## trigonal TlSbTeO₆ (P312), biaxially strained by +2% in the (0001) plane
HSE results
computed band-gap energy: 2.43 eV

## rhombohedral YCuSe₂ (R3̄m)
GGA-PBEsol results
computed band-gap energy: 1.38 eV

## stannite Cu2HgSiTe4 (I-42m), +1.6% uniaxial strain along [100], other dimensions held
PBE0+SOC results
computed band-gap energy: 1.18 eV

## tetragonal Ti₂AuZn (I4/mmm)
vdW-DF3-opt1 results
computed band-gap energy: 0.00 eV

## tetragonal HfPd₆Zn (P4/mmm)
HISS results
computed band-gap energy: 0.00 eV

## trigonal Ba₅Ta₄O₁₅ (P3̄m1)
BEEF-vdW results
computed band-gap energy: 3.34 eV
experimental value: optical gap = 3.97 eV (hexagonal layered perovskite, powder, 298 K, UV-vis diffuse reflectance)

## rhombohedral In₂Ga₂S₃Se (R3m), biaxially strained by +2% in the (0001) plane
HLE16 results
computed band-gap energy: 1.22 eV

## rhombohedral ZrTaC (R3m)
HSE results
computed band-gap energy: 0.00 eV

## tetragonal CaCuAsN (P4/nmm)
HSE results
computed band-gap energy: 0.00 eV

## hexagonal TiRuGe (P6̄m2)
HISS+SOC results
computed band-gap energy: 0.00 eV

## tetragonal Ti₂TaNbGe₄As₄ (I4mm)
LDA results
computed band-gap energy: 0.00 eV

## tetragonal SrCa₂Zn (P4mm)
GGA-PBEsol results
computed band-gap energy: 0.00 eV